[DFT (r2SCAN)] NiDyC2 [No. 38]: bulk modulus = 171 GPa
[DFT (r2SCAN)] Ag2Au8Al [C2/m]: bulk modulus = 141 GPa
[r2SCAN+rVV10] zinc chloride [No. 33]: bulk modulus = 16 GPa [lab value: ZnCl2 (distorted CdI2 type): bulk modulus = 45 GPa (high-pressure form)]
[DFT (r2SCAN)] In2AgMg8 [No. 123]: bulk modulus = 45 GPa
[DFT (r2SCAN)] In2CuSbO6 [No. 146]: bulk modulus = 130 GPa
[DFT (r2SCAN)] Al3Ni12Nb [No. 123]: bulk modulus = 209 GPa
[DFT (r2SCAN)] Al6Mn6Ti [No. 44]: bulk modulus = 96 GPa
[DFT (r2SCAN)] ordered Hf0.25Zr0.75Si [No. 6]: bulk modulus = 152 GPa
[DFT (r2SCAN)] Rh4YGe6 [No. 121]: bulk modulus = 147 GPa
[DFT (r2SCAN)] Ni4Y2Ge3P [No. 99]: bulk modulus = 135 GPa
[DFT (r2SCAN)] FeMn3W2 [No. 194]: bulk modulus = 178 GPa
[r2SCAN+U] MoO5P [No. 9]: bulk modulus = 65 GPa